DFT results

LDA predicts that wurtzite AlN co-doped with Zn (16.7% of cation sites) and Ti (16.7% of cation sites) (0 GPa, Al$_{32}$Zn$_8$Ti$_8$N$_{48}$ quasirandom supercell, single configuration) has a longitudinal bulk acoustic wave velocity along the c axis, open circuit of 8.90 km/s.
r2SCAN predicts that Co on Ru's site in RuAl [Pm-3m] has a Co Bader charge of -1.24 e, a Co site moment, m(Co) of 0.25 Bohr magnetons, a relaxation volume ΔV$_{rel}$ of -3.3 Å3, a d$_{min}$(Co-Al) of 2.56 Å and a d$_{min}$(Co-Ru) of 2.96 Å.
r2SCAN+rVV10 gives a Zr atom (bonded to 3 N and 5 C, and to O of the surface) of intact adsorbed ZrCp(NMe2)3 on OH-terminated amorphous InGaZnO$_4$ (6.9 OH nm⁻²) (0.86 nm⁻² coverage) (remark: one small patch, and a learned potential made the glass; the surface is metastable, as it has a lower form; at best metastable, as a reacted form is lower) a min. Zr-N bond distance of 2.14 Å, a distance from Zr to its farthest bonded N neighbor of 2.35 Å, a min. Zr-C bond distance of 2.55 Å, a distance from Zr to its farthest bonded C neighbor of 2.62 Å, a Zr–O bond length to the surface of 2.12 Å and a height above the topmost non-hydrogen atom of the adsorbate-free surface of 0.7 Å.
ωB97M-V/C-PCM//B3LYP-D4 gives the wet-etch reaction in which aqueous HF$_2$⁻ breaks the Si-Si bond of silicon modeled as a Si(SiH$_3$)$_2$(OH)-SiH$_3$ cluster (6 additional explicit water molecules, 1 M etchant, associative mechanism) (remark: this method missed its lab check; the change with temperature is unreliable) a log10 of the Eyring rate constant per bond (s⁻¹) at 80 °C and 1 M etchant of -0.6.
PBEsol ΔSCF on r2SCAN+rVV10 geometries gives a Cl atom (in CH3Cl2Si; bonded to Si; one of 2 alike) of reacted SiMeCl3 (split into CH3Cl2Si (on Ni) and Cl (on Al and Ni)) on clean NiAl(110) surface (1.08 nm⁻² coverage) (remark: not checked against measurements; other products may be lower) a core-level Cl 2p3/2 binding-energy shift (relative to Cl bonded to Si in gaseous SiMeCl3, after adding the adsorbate-free surface's work function) of -2.26 eV.
harmonic transition-state theory on r2SCAN+rVV10//rev-vdW-DF2 predicts that CH$_3$CH(CH$_3$)OH* → CH$_3$CH(CH$_2$)OH* + H* on Ir(111) precovered with 11.6 F/nm² (surface cell area 1.03 nm²) (remark: the same calculation in rev-vdW-DF2 missed its lab check on clean surfaces' barriers; any barrier to entering the layer is left out; may be too fast, as any rise to the separated fragments isn't counted) has a log10 of the reactive sticking coefficient at 300 °C, neglecting site blocking by the layer of 0.0.
rev-vdW-DF2 predicts that SiH$_3$OC(CH$_3$)(CHC(CH$_3$)(O))* → SiH$_2$OC(CH$_3$)(CHC(CH$_3$)(O))* + H* on Mo(110) (remark: this method missed its lab check; a lower, chelated state may have been missed; it probably has a faster way to split) has a transition-state energy relative to the adsorbed reactant of 0.05 eV.
optB88-vdW//r2SCAN+rVV10 gives the reaction N-H* + Ru(EtCp)(dmpd) → N-Ru(EtCp)* + Hdmpd (Ru(EtCp)(dmpd) = (2,4-dimethylpentadienyl)(ethylcyclopentadienyl)ruthenium) at a full inhibitor layer of acetic acid (bound by AcOH + NH2* → C2H3O2* + NH3; 4.3 per nm²) on a-Si$_3$N$_4$ surface bearing 4.3 NH$_2$ groups and 4.3 NH groups per nm² (1.16 nm² supercell) (remark: not checked against measurements; its edge-sharing tetrahedra may be unusually reactive; one patch of a glass that a learned potential made; the slab has a lower form) a ΔE$_r$ for forming the adsorbed products from the non-interacting reactants of 0.13 eV and a reaction energy to the fully separated products, referenced to the separated reactants of 1.26 eV.